| formula | case | functional | remark | result |
|---|---|---|---|---|
| bare monoclinic-phase HfO2 (001) substrate | surface O atom (bonded to 2 Hf, and to Si of the adsorbate; 0.1 Å above the adsorbate-free surface's top heavy atom) beside reacted Si(OEt)4 (split into C6H15O3Si (on Hf and O) and C2H5O (on Hf)), 0.95 nm⁻² coverage | r²SCAN ΔSCF on r²SCAN+rVV10 geometries | its lab check passed, but had no case like this; the surface is metastable, as it has a lower form; other products may be lower | core-level O 1s binding energy (from the vacuum level of the adsorbate-free surface, calibrated to one measured line) 537.37 eV; core-level O 1s binding-energy shift (relative to the substrate's own line) 1.32 eV; initial-state part of the O 1s shift (relative to the substrate's own line) 0.60 eV; final-state (screening) part of the O 1s shift (relative to the substrate's own line) 0.72 eV |
| bare (111) face of Cu2O | O atom (in C13H17HfO; bonded to C and Hf) of reacted Hf(MeCp)2Me(OMe) (split into C13H17HfO (on O) and CH3 (on Cu)), 0.81 nm⁻² coverage | HSE06 ΔSCF on r²SCAN+rVV10 geometries | its lab check passed, but had no case like this; another termination may be more stable; the surface is metastable, as it has a lower form; includes a rearrangement of the slab; other products may be lower; less sure, as electrons probably drifted into a level that the hole pulls down | core-level O 1s binding energy (from the vacuum level of the adsorbate-free surface, calibrated to one measured line) 536.34 eV; core-level O 1s binding-energy shift (relative to the substrate's own line) 0.67 eV |
| (101)-oriented α-cristobalite SiO2 with a single-silanol surface concentration of 4.9 × 10¹⁴ cm⁻² | surface O atom (bonded to Si, and to Sb of the adsorbate; 0.3 Å below the adsorbate-free surface's top heavy atom) beside the adsorbed product of the step O-H* + Sb(OEt)3 → O-Sb(OEt)2* + EtOH, 0.61 nm⁻² coverage | PBEsol ΔSCF on r²SCAN+rVV10 geometries | its lab check passed, but had no case like this; the product may have lower forms; less sure, as electrons probably drifted into a level that the hole pulls down | core-level O 1s binding energy (from the vacuum level of the adsorbate-free surface, calibrated to one measured line) 537.05 eV; core-level O 1s binding-energy shift (relative to the substrate's own line) -0.89 eV |
| hydroxylated anatase TiO2(001), with 4.7 terminal OH per nm² | surface O atom (bonded to H and Ti, and to Ti of the adsorbate; 0.3 Å above the adsorbate-free surface's top heavy atom) beside the adsorbed product of the step O-H* + TiBr4 → O-TiBr3* + HBr, coverage 0.78 per nm² | HSE06 ΔSCF on r²SCAN+rVV10 geometries | its lab check passed, but had no case like this; the real surface's full reconstruction is left out; the product may have lower forms | core-level O 1s binding energy (from the vacuum level of the adsorbate-free surface, calibrated to one measured line) 537.41 eV; core-level O 1s binding-energy shift (relative to the substrate's own line) 1.65 eV |